Simulation summary

V_O defect in the interface region of Si4O5N2 on Si(001), 0.3 Å into the amorphous Si4O5N2 from interface 1, total charge 0, reaction: Si-Si + NH3 → Si-NH2 + H-Si by HSE06 (remark: one path at one site in one model; an end point may not be fully relaxed; more than one step, with one saddle converged; the path dips below its start; not checked against measurements) => forward barrier 2.07 eV
a regular Al-O bond near the interface of amorphous Al2O3 on amorphous InGaZn4O7, 0.9 Å into the amorphous Al2O3 from interface 1, total charge 0, reaction: Al-O + H2 → Al-H + H-O by RPBE (remark: one path at one site in one model; the reactants have a lower arrangement; not checked against measurements) => forward barrier 0.86 eV, reaction energy (final less initial state) 0.35 eV
ordinary bond between two As atoms in the near-interface region of Al2O3 on (001)-oriented, As-terminated In0.5Ga0.5As, 1.2 Å into the In0.5Ga0.5As from interface 1, the upper As-terminated (001) face of In0.5Ga0.5As against Al2O3, total charge 0, reaction: among the atoms of As-As + H2O, a step that breaks As-Al and O-H and forms As-H by HSE06 (remark: one path at one site in one model; a more direct path may be much lower; not checked against measurements) => forward barrier 0.51 eV, reverse barrier 0.96 eV
an O vacancy near the interface of HfO2/SiO2 on Si(001), 0.8 Å into the amorphous SiO2 from interface 3, the second interface of SiO2 with HfO2, total charge +1, reaction: H in the O vacancy → the vacancy + H on a nearby anion by r²SCAN (remark: one path at one site in one model; not checked against measurements) => forward barrier 1.97 eV
dangling bond of Si3≡C• type near the SiO2 interface with both polar faces of 4H-SiC (model 2), 0.8 Å into the 4H-SiC from interface 2, the C face, (000-1), of 4H-SiC against SiO2, total charge 0, reaction: C• + H2 → C-H + H by HSE06 (remark: one path at one site in one model; this method missed its lab check) => forward barrier 0.40 eV, reverse barrier 0.43 eV, reaction energy (final less initial state) -0.03 eV
O vacancy near the interface of orthorhombic Hf0.5Zr0.5O2(100) on amorphous SiO2, 1.8 Å into the amorphous SiO2 from interface 1, total charge +1, reaction: Si-H-Si → Si-Si + H on a nearby anion by HSE06 (remark: one path at one site in one model; not checked against measurements) => forward barrier 1.67 eV, reverse barrier 3.54 eV, reaction energy (final less initial state) -1.87 eV
Si dangling orbital (•Si≡Ge2O) in the near-interface region of HfO2/SiO2 on (001)-oriented Si0.75Ge0.25 strained to the Si lattice, 0.4 Å into the Si0.75Ge0.25 from interface 4, the lower (001) face of Si0.75Ge0.25 against SiO2, total charge +1, reaction: Si-H + H on an anion → bare Si + H2 by HISS (remark: one path at one site in one model; the reactants have a lower arrangement; the same calculation in HSE06 missed its lab check) => forward barrier 1.04 eV, reaction energy (final less initial state) 0.35 eV
V_O near the a-HfO2/a-In3GaZn2O8 interface, 2.0 Å into the amorphous In3GaZn2O8 from interface 2, total charge +2, reaction: H in the O vacancy + H on a nearby anion → the vacancy + H2 by r²SCAN (remark: one path at one site in one model; not checked against measurements) => forward barrier 1.30 eV, reverse barrier 0.10 eV, reaction energy (final less initial state) 1.20 eV